When La2Pt3 (Cmce) is calculated with r2SCAN meta-GGA, the L* (CIELAB colour) is 74, the a* is 0.00, the CIELAB b* is -1 and the C*ab is 1.

When CaMg2 (I4/mmm) is calculated with r2SCAN meta-GGA, the L* (CIELAB colour) is 91, the a* is 0.00, the CIELAB b* is 1 and the C*ab is 1.

We ran r2SCAN meta-GGA on La2RuY (Pnma) and found that its L* (CIELAB colour) is 80, its a* is 0.00, its CIELAB b* is -2 and its C*ab is 2.

When GaLaNiRhSb (P4/nmm) is calculated with r2SCAN meta-GGA, the L* (CIELAB colour) is 75, the a* is 2, the CIELAB b* is 7 and the C*ab is 8.

When Sc2CuZn5 (Cmcm) is calculated with r2SCAN meta-GGA, the L* (CIELAB colour) is 81, the a* is 2, the CIELAB b* is 18 and the C*ab is 19.

When NbV3W4 (P4/mmm) is calculated with r2SCAN meta-GGA, the L* (CIELAB colour) is 80, the a* is 0.00, the CIELAB b* is 1 and the C*ab is 1.

When Ir2PdZn8 (Immm) is calculated with r2SCAN meta-GGA, the L* (CIELAB colour) is 81, the a* is -2, the CIELAB b* is 6 and the C*ab is 6.

We ran r2SCAN meta-GGA on Ba2PtSn6 (P-3m1) and found that its L* (CIELAB colour) is 79, its a* is 1, its CIELAB b* is 1 and its C*ab is 2.

When In5PtY3 (P-62m) is calculated with r2SCAN meta-GGA, the L* (CIELAB colour) is 77, the a* is 6, the CIELAB b* is -1 and the C*ab is 6.

We ran r2SCAN meta-GGA on Ba5LaPt4 (C2/m) and found that its L* (CIELAB colour) is 62, its a* is 13, its CIELAB b* is 3 and its C*ab is 14.

When Sr6RhPd (C2/m) is calculated with r2SCAN+rVV10, the L* (CIELAB colour) is 80, the a* is -2, the CIELAB b* is 14 and the C*ab is 15.

When Ta2Nb2Pd (Fmmm) is calculated with r2SCAN meta-GGA, the L* (CIELAB colour) is 81, the a* is 1, the CIELAB b* is 6 and the C*ab is 6.

We ran r2SCAN meta-GGA on PtYZr (Pnma) and found that its L* (CIELAB colour) is 74, its a* is 2, its CIELAB b* is 5 and its C*ab is 6.

When NiAs-type BiPt is calculated with r2SCAN meta-GGA, the L* (CIELAB colour) is 86, the a* is 0.00, the CIELAB b* is 8 and the C*ab is 8.

When Au5In4Sn (I4/m) is calculated with r2SCAN meta-GGA, the L* (CIELAB colour) is 94, the a* is -1, the CIELAB b* is -1 and the C*ab is 1.

When SrInAl (Pnma) is calculated with r2SCAN meta-GGA, the L* (CIELAB colour) is 82, the a* is -3, the CIELAB b* is 0.00 and the C*ab is 3.

We ran r2SCAN meta-GGA on P2Pd7Te (I4/mmm) and found that its L* (CIELAB colour) is 74, its a* is 2, its CIELAB b* is 1 and its C*ab is 2.

We ran r2SCAN meta-GGA on B2Co3Ti (P6/mmm) and found that its L* (CIELAB colour) is 79, its a* is 1, its CIELAB b* is 3 and its C*ab is 3.

When Ca2MgS4Sc (P2/m) is calculated with r2SCAN meta-GGA, the L* (CIELAB colour) is 36, the a* is 1, the CIELAB b* is -11 and the C*ab is 11.

We ran r2SCAN meta-GGA on NiPtTaTi (P4mm) and found that its L* (CIELAB colour) is 79, its a* is 1, its CIELAB b* is 1 and its C*ab is 2.

When C2GeV4Zn (P-6m2) is calculated with r2SCAN meta-GGA, the L* (CIELAB colour) is 77, the a* is 4, the CIELAB b* is 5 and the C*ab is 6.

When CaGaIrSn (Cmc2_1) is calculated with r2SCAN meta-GGA, the L* (CIELAB colour) is 74, the a* is 6, the CIELAB b* is 5 and the C*ab is 8.

When W2Cr (Cmcm) is calculated with r2SCAN meta-GGA, the L* (CIELAB colour) is 80, the a* is 0.00, the CIELAB b* is 0.00 and the C*ab is 0.00.

When Au2CuMn (P4/mmm) is calculated with r2SCAN meta-GGA, the L* (CIELAB colour) is 78, the a* is 3, the CIELAB b* is 10 and the C*ab is 10.